First-principles data

Task: estimate the r²SCAN result for W substituting for Ta in Ba3CoTa2O9 in P-3m1 (1 in 4).
Answer: net μ$_{spin}$ per cell 5 Bohr magnetons and largest atomic spin magnetic moment 2.440 Bohr magnetons